Computed values

formula, symmetry, system, method, result
Be1 Cd3 Se4, "I-42m, no. 121", (102) slab, DFT-r2SCAN, ionization energy 6.03 eV
Ag1 La1 S3 Sr1, "Pnma, no. 62", -, DFT-HSE06, calculated Eg 3.10 eV
Ca4 Pd2 Sb1 Sr1, "I4/mcm, no. 140", spin-paired calculation, DFT-r2SCAN, enthalpy of formation -0.74 eV per atom
Ge1 H2 O4 Sr1, "I-42d, no. 122", -, DFT-r2SCAN, enthalpy of formation -1.97 eV per atom
BaGaN, C2/m, -, r2SCANh, calculated Eg 0.00 eV
Hf3 In1 N1, "Cmcm, no. 63", -, DFT-PBEsol, bulk modulus 150 GPa
Ni3 Si1 Zr2, "P63/mmc, no. 194", -, DFT-PBEsol, modulus of rigidity (G) 90 GPa; tensile modulus 232 GPa
Gd2Si2O7, P-1, -, DFT-r2SCAN, calculated Eg 4.38 eV